compound; space group; case; theory; longest center-to-vertex distance in the Ac coordination polyhedron [Å]; (001) out-of-plane strain [%]
monoclinic ordered Ac2Si0.5Ge0.5I2; No. 10; ε_biax = +1.2% in the (001) plane; rev-vdW-DF2; 3.420; -1.007